Crystal & Symmetry & System & Functional & Result \\
\hline
Hf3 Sc1 Si4 & Pm & (012) face & RPBE & N adsorption energy (RPBE) -1.01 eV \\
ordered Mg$_{0.8}$Cd$_{0.2}$Te & I-4 & - & r2SCAN+rVV10 & ΔH$_{f}$ -0.93 eV atom⁻¹ \\